clean MgO(100) slab, F atom (in FN; bonded to N, and to Mg of the surface) of reacted NF3 (split into FN (on Mg and O) and 2 × F (on Mg)), coverage 0.71 per nm² by r²SCAN ΔSCF on r²SCAN+rVV10 geometries (remark: its lab check passed, but had no case like this; other products may be lower; less sure, as electrons probably drifted into a level that the hole pulls down) → binding energy Eb of the fluorine 1s level with respect to the vacuum level of the surface without adsorbates (calibrated to one measured line) 689.48 eV
(0001) face of beta-Si3N4 bearing 6.0 NH2 and 6.0 NH species per square nanometre, C atom (in C5H4F3O2, which has no bond to the surface; bonded to O and 2 C; one of 2 alike) of reacted trifluoroacetylacetone (enol) (split into C5H4F3O2 (with no bond to the surface) and H (on N)), coverage 0.67 per nm² by HSE06 ΔSCF on r²SCAN+rVV10 geometries (remark: not checked against measurements; other products may be lower) → core-level C 1s binding-energy shift (relative to C bonded to O and 2 C in gaseous Htfac, C-O 1.24 Å, C-C 1.41 to 1.54 Å) -2.85 eV